Simulation summary

r2SCAN+rVV10 predicts that polar orthorhombic (Pca21) Hf0.5Zr0.5O2 with Lu on 12.5% of the cation sites and Nb on 12.5% of the cation sites (stress-free, one quasi-random Hf12Zr12Lu4Nb4O64 cell) has a volume/cation of 33.58 Å3 and a mean anion polar displacement (fluorite reference) of 0.288 Å.
HISS gives V_O with added H near the a-Al<sub>2</sub>O<sub>3</sub>/a-InGaZnO<sub>4</sub> interface (5.1 Å from interface 2 on the amorphous Al<sub>2</sub>O<sub>3</sub> side) (remark: one site in one model; shallow levels aren't counted; the passivant doesn't stay bonded at the defect; includes a wider rearrangement of the stack; its depth differs with its charge) a stable charge state across the a-InGaZnO<sub>4</sub> band gap of 3 e.
transition-state theory on r2SCAN+rVV10 gives the reaction [C5H4N]* + Hf(NMe2)4 → NMe2* + [C5H4N]Hf(NMe2)3* (Hf(NMe2)4 = tetrakis(dimethylamido)hafnium) at a full inhibitor layer of pyridine (bound by pyridine → C5H4N* + H*; 3.8 per nm²) on bare C54-phase TiSi<sub>2</sub>(001) (surface cell area 1.57 nm², p = 10 Pa) (remark: not checked against measurements; from a constrained structure, not a true saddle; the final products' energy is unknown; the slab has a lower form; with estimated vibrations) a log10(net TOF / s⁻¹) at 150 °C, without competing reactions of -40.8, a log10(net TOF / s⁻¹) at 250 °C, without competing reactions of -34.4 and a log10(net TOF / s⁻¹) at 350 °C, without competing reactions of -30.0.
transition-state theory on rev-vdW-DF2//r2SCAN+rVV10 predicts that the reaction MoCl5 → MoCl5* (between the inhibitors) at a full inhibitor layer of acetic acid (bound by AcOH → C2H3O2* + ½ H2; 6.8 per nm²), less one molecule per cell, on bare Co(0001) (1.47 nm² cell, gas at 10 Pa) (remark: not checked against measurements; from a constrained structure, not a true saddle; other bonds change too; the inhibitors move aside, over an unknown barrier; the top may be a constrained point on the way into the layer; with estimated vibrations) has a log k<sub>b</sub> (base 10, backward reaction, s⁻¹) at 400 °C of 5.9.
RPBE-D3//r2SCAN+rVV10 gives Si(OEt)4 adsorbed on bare amorphous InGaZnO4 (coverage 0.86 per nm², reacted: split into SiC6H15O3 (on O and Zn) and C2H5O (on Zn), 1 Si-O bond opened) (remark: not checked against measurements; one small patch, and a learned potential made the glass; other products may be lower) an energy of reactive adsorption from the gas phase, negative for exothermic adsorption of -2.53 eV.
r²SCAN predicts that an extra Ir atom in amorphous Al2O3 (charge +2, Fermi level at mid-gap, mean over cells' lowest sites) (remark: not checked against measurements; a learned potential made the glass; the glass settled further in some cells) has an incorporation energy with respect to bulk Ir of 4.84 eV and a solution energy relative to a free Ir atom of -2.27 eV.
r2SCAN+rVV10 predicts that the reaction O-H* + SiMe3(NEt2) → O-SiMe3* + HNEt2 (first ligand exchange) on α-cristobalite SiO<sub>2</sub>(101) terminated by 4.9 non-geminal single silanol groups per nm² (cell cross-section 1.63 nm² parallel to the surface) (remark: the saddle covers only part of the step) has a ΔE<sub>ZPE</sub> of the intrinsic activation barrier (adsorbed state → TS) of 0.05 eV and a ZPE correction to the transition state energy, referenced to the separated reactants of 0.03 eV.
DD-RSH-CAM predicts that a substitutional Cd dopant (Cd<sub>C</sub>) in diamond (carbon) has a lowest thermodynamically stable charge state of -2 e.
ωB97M-V without VV10//ωB97X-D3(BJ) gives gaseous AsCl3 (name: arsenic trichloride) (remark: not checked against measurements) a mean static electronic polarizability volume α′ of 11.1 Å3.
r2SCAN+rVV10 predicts that monoclinic (P21/c) ZrO2 with Lu on 6.25% of the cation sites and Nb on 6.25% of the cation sites (stress-free, one quasi-random Zr28Lu2Nb2O64 cell) has an average clamped static dielectric constant of 20.5, a smallest principal component of the clamped static dielectric tensor of 16.4, a second-largest principal static permittivity at constant strain of 21.7 and a highest principal component of the static clamped-strain permittivity of 23.3.
HSE06 predicts that a Zn atom occupying a Li lattice site (Zn<sub>Li</sub>) in ferroelectric lithium metaniobate (space group R3c) (remark: the host's gap is unsure; this method missed its lab check) has a trap level E<sub>t</sub> − E<sub>v</sub> (1+/0) of 4.71 eV and a trap depth E<sub>c</sub> − E<sub>t</sub> (1+/0) of 0.52 eV.
LC-ωPBE-D3(BJ)/SMD//B3LYP-D4 predicts that the aqueous cleavage of the Si-N bond of Si(OH)2F-NHSiH3 (a cluster model of silicon nitride) by F⁻ (3 further explicit waters, etchant at 1 mol/L, associative path) (remark: this method missed its lab check; the change with temperature is unreliable; ωB97M-V's Si-N barriers are far below those from measured etch rates) has a decadic logarithm of the Eyring–Polanyi rate per bond in s⁻¹ at 80 °C with etchant at 1 mol dm⁻³ of 1.9.
RPBE//r2SCAN+rVV10 gives the ligand transfer F* + SiCl2(CH3)2 → Cl* + SiFCl(CH3)2, which hands Cl to a top Zn atom (originally bonded to 5 F) on ZnF<sub>2</sub>(110) (simulation cell with a 1.65 nm² cross-section parallel to the surface) (remark: not checked against measurements) an adsorption energy of the unreacted molecule (negative = exothermic) of 0.13 eV, an energy change of reaction, separated reactants to products after desorption of -0.49 eV, an energy of the adsorbed products relative to the separated reactants, before desorption of 0.30 eV and a ΔE<sub>des</sub> of the gaseous product of -0.79 eV.
ωB97M-V/SMD//B3LYP-D4 with no outer waters predicts that the aqueous conversion of [Ti(C7H5O2)(OH)3(H2O)2] (distorted octahedral, singlet, ligand bound by 1 carboxyl O) to [Ti(C7H5O2)(OH)3(H2O)] (octahedral, singlet, ligand bound by 2 carboxyl O) (balanced by liquid water; ligand, in any protonation state: benzoate) (remark: not checked against measurements) has a Gibbs energy change under standard-state conditions at 25 °C of -8.1 kJ/mol.
HSE06-D3(BJ)//r2SCAN+rVV10 with a CCSD(T) cluster correction gives the reaction SiH3Cl(g) → SiH3* + Cl* (dissociative adsorption) at two bonded surface atoms (bare Ge and bare Ge) on H-terminated Ge(110) except at the reaction site (cell cross-section 1.36 nm² parallel to the surface) (remark: r2SCAN+rVV10 missed its lab check on barriers) an activation energy with respect to the adsorbed reactant of 0.59 eV, a ΔE<sub>TS</sub> with reactants at infinite separation as reference of 0.17 eV, a reverse barrier of 1.86 eV and an energetic span δE, max(E<sub>j</sub> − E<sub>i</sub>) with state j after state i of 0.59 eV.
PBEsol predicts that the band of the antisymmetric Zn-F stretch of F bonded to two Zn (mixed with the antisymmetric Zn-O stretch of O bonded to four Zn; the lower in wavenumber of 2 such; 4 modes per cell) on fluorinated wurtzite ZnO(10-10), with 11.9 F per nm² (1.3 nm² cell) (remark: not checked against measurements; less sure, as it couples to atoms that were held; rough, from few k-points) has an in-plane infrared intensity I<sub>x</sub> + I<sub>y</sub> per cell of 110 km/mol.